1. B8 Nb3 Ta3 in P$\bar{1}$, No. 2: PET-MAD-S 1.6 (machine-learned potential) average volume per atom 10.4 Å^3/atom
2. Ca2 Cd1 Pt2 in Immm, No. 71: r²SCAN average volume per atom 22.3 Å^3/atom
3. Bi4 La3 Y1 in Cmmm, No. 65: r²SCAN average volume per atom 35.6 Å^3/atom
4. Ca3 N4 O8 Ta4 Zn1 in P$\bar{4}$2m, No. 111: MACE-MPA-0+D3(BJ) (machine-learned potential) average volume per atom 12.2 Å^3/atom
5. As1 S1 Th1 in P4/nmm, No. 129: r²SCAN average volume per atom 22.6 Å^3/atom
6. As1 Sc1 Te1 in Pnma, No. 62: PBEsol average volume per atom 21.5 Å^3/atom
7. Cl1 O3 Se1 Tb1 in Pnma, No. 62: PBEsol average volume per atom 18.4 Å^3/atom
8. Al1 Ga1 K4 Li2 P4 in I222, No. 23: r²SCAN average volume per atom 23.0 Å^3/atom
9. Nb2 S8 Sn1 Ti1 in C2, No. 5: rVV10 average volume per atom 21.4 Å^3/atom
10. Co6 Ir1 Ni2 Pt1 in Pm, No. 6: GAM average volume per atom 12.2 Å^3/atom
11. Ti2ZnAl3 in P2/m: HSE06 average volume per atom 15.5 Å^3/atom
12. Al1 As3 Ga3 Sb1 in Amm2, No. 38: MACE-MPA-0 (machine-learned potential) average volume per atom 25.1 Å^3/atom